Computed values

| Formula | Case | Functional | Remark | Result |
|---|---|---|---|---|
| tantalum-doped 2H-WSe2 (P63/mmc) at a doping concentration of 2.0×10²¹ cm⁻³ (12.5% of W sites) | layered crystal in bulk form, neutral dopant superlattice, r2SCAN+rVV10 cell parameters of the undoped host, SOC excluded | TASK on r2SCAN+rVV10 geometries | not checked against measurements | shift of the valence band edge on doping (aligned at the host's cores) 0.210 eV; spectral weight kept by the valence band edge 92 %; share of the valence band edge on Ta 11 %; spin splitting of the valence band edge (minority minus majority) 0.031 eV; shift of the conduction band edge on doping (aligned at the host's cores) 0.092 eV; spectral weight kept by the conduction band edge 93 % |
| Fd-3m Ge with [Si_Ge] = 1.4×10²¹ cm⁻³ (3.12% of lattice sites) | periodically repeated neutral dopants, lattice constants fixed at the undoped r2SCAN values, no SOC, L-point conduction band edge | LAK on r2SCAN geometries | not checked against measurements | shift of the valence band edge on doping (aligned at the host's cores) -0.021 eV; spectral weight kept by the valence band edge 100 %; share of the valence band edge on Si 1.9 %; shift of the conduction band edge on doping (aligned at the host's cores) 0.007 eV; spectral weight kept by the conduction band edge 99 %; share of the conduction band edge on Si 2.6 % |
| Ia-3 In2O3 with 9.5×10²⁰ W atoms/cm³ occupying 3.12% of the In positions | neutral dopant in a periodic supercell, site coordinated by 6 O, undoped r2SCAN lattice parameters, site symmetry 2, without SOC | TASK on r2SCAN geometries | not checked against measurements; another form is close in energy, and other methods may prefer it | shift of the valence band edge on doping (aligned at the host's cores) -0.058 eV; spectral weight kept by the valence band edge 93 %; share of the valence band edge on W 0.0 %; spin splitting of the valence band edge (minority minus majority) 0.005 eV; shift of the conduction band edge on doping (aligned at the host's cores) -0.030 eV; spectral weight kept by the conduction band edge 95 % |
| SiGe (F-43m) with Sb on 0.926% of the Ge sites (2.2×10²⁰ cm⁻³) | ordered alloy, periodic array of neutral dopants, at the undoped r2SCAN lattice, no spin-orbit coupling | TASK on r2SCAN geometries | not checked against measurements | shift of the valence band edge on doping (aligned at the host's cores) -0.014 eV; spectral weight kept by the valence band edge 100 %; share of the valence band edge on Sb 0.6 %; shift of the conduction band edge on doping (aligned at the host's cores) -0.030 eV; spectral weight kept by the conduction band edge 99 %; share of the conduction band edge on Sb 1.7 % |
| As-site-doped InAs (F-43m) with 2.8×10²⁰ C atoms per cm³ (1.56% of that sublattice) | periodic impurity array (q = 0), undoped r2SCAN+rVV10 latt. params., w/o SOC | r²SCAN | not checked against measurements | shift of the valence band edge on doping (aligned at the host's cores) 0.014 eV; spectral weight kept by the valence band edge 99 %; share of the valence band edge on C 1.1 %; shift of the conduction band edge on doping (aligned at the host's cores) -0.029 eV; spectral weight kept by the conduction band edge 98 %; share of the conduction band edge on C 1.1 % |
| InP (F-43m) with Ge on 6.25% of the P sites (1.2×10²¹ cm⁻³) | periodic array of neutral dopants, at the undoped r2SCAN+rVV10 lattice, no spin-orbit coupling | LAK on r2SCAN geometries | not checked against measurements | shift of the valence band edge on doping (aligned at the host's cores) 0.304 eV; spectral weight kept by the valence band edge 81 %; share of the valence band edge on Ge 14 %; shift of the conduction band edge on doping (aligned at the host's cores) 0.131 eV; spectral weight kept by the conduction band edge 96 %; share of the conduction band edge on Ge 2.3 % |
| Sn-doped SiGe (F-43m, 6.25% of Si sites substituted, 1.5×10²¹ cm⁻³) | ordered alloy, neutral dopants in a periodic supercell, undoped r2SCAN lattice parameters, without SOC | TASK on r2SCAN geometries | not checked against measurements | shift of the valence band edge on doping (aligned at the host's cores) 0.064 eV; spectral weight kept by the valence band edge 97 %; share of the valence band edge on Sn 5.8 %; shift of the conduction band edge on doping (aligned at the host's cores) 0.003 eV; spectral weight kept by the conduction band edge 98 %; share of the conduction band edge on Sn 3.9 % |
| As-site-doped GaAs (F-43m) with 6.9×10²⁰ Ge atoms per cm³ (3.12% of that sublattice) | non-SOC calculation, ordered array of neutral impurities, host at its undoped r2SCAN lattice constants | HSE06 on r2SCAN geometries | not checked against measurements | shift of the valence band edge on doping (aligned at the host's cores) 0.143 eV; spectral weight kept by the valence band edge 95 %; share of the valence band edge on Ge 5.9 %; shift of the conduction band edge on doping (aligned at the host's cores) 0.072 eV; spectral weight kept by the conduction band edge 96 %; share of the conduction band edge on Ge 0.9 % |
| Ge (Fd-3m) doped with 1.56 at.% substitutional Si (6.8×10²⁰ cm⁻³) | periodically repeated neutral dopants, lattice constants fixed at the undoped r2SCAN values, no SOC, L-point conduction band edge | HSE06 on r2SCAN geometries | not checked against measurements | shift of the valence band edge on doping (aligned at the host's cores) -0.010 eV; spectral weight kept by the valence band edge 100 %; share of the valence band edge on Si 1.0 %; shift of the conduction band edge on doping (aligned at the host's cores) 0.003 eV; spectral weight kept by the conduction band edge 100 %; share of the conduction band edge on Si 1.4 % |
| In-site-doped InAs (F-43m) with 2.8×10²⁰ C atoms per cm³ (1.56% of that sublattice) | periodic impurity array (q = 0), undoped r2SCAN+rVV10 latt. params., w/o SOC | TASK on r2SCAN geometries | not checked against measurements; its carriers are neither clearly free nor bound | shift of the valence band edge on doping (aligned at the host's cores) -0.010 eV; spectral weight kept by the valence band edge 97 %; share of the valence band edge on C 0.1 % |
| Ge-site-doped SiGe (F-43m) with 7.3×10²⁰ Ga atoms per cm³ (3.12% of that sublattice) | ordered alloy, neutral dopants in a periodic supercell, undoped r2SCAN lattice parameters, without SOC | LAK on r2SCAN geometries | not checked against measurements | shift of the valence band edge on doping (aligned at the host's cores) 0.110 eV; spectral weight kept by the valence band edge 97 %; share of the valence band edge on Ga 3.7 %; shift of the conduction band edge on doping (aligned at the host's cores) 0.058 eV; spectral weight kept by the conduction band edge 99 %; share of the conduction band edge on Ga 0.9 % |
| β-phase Ga2O3 (C2/m) at a doping level of 3.2×10²¹ cm⁻³ (F substituting for 5.56% of the O atoms) | periodically repeated neutral dopants, site with 3 Ga neighbors (1 tetrahedrally coordinated), r2SCAN lattice constants of the pristine host, site symmetry m, no SOC | TASK on r2SCAN geometries | not checked against measurements; another form is close in energy, and other methods may prefer it | shift of the valence band edge on doping (aligned at the host's cores) -0.105 eV; spectral weight kept by the valence band edge 87 %; share of the valence band edge on F 0.3 %; shift of the conduction band edge on doping (aligned at the host's cores) -0.318 eV; spectral weight kept by the conduction band edge 98 %; share of the conduction band edge on F 1.6 % |